DFT results

DFT-r2SCAN gives CsSbBrF3 (space group No. 2) a shortest Sb–F bond length of 1.95 angstrom, a shortest Cs–F bond length of 3.00 angstrom and a shortest Sb–Br bond length of 3.07 angstrom.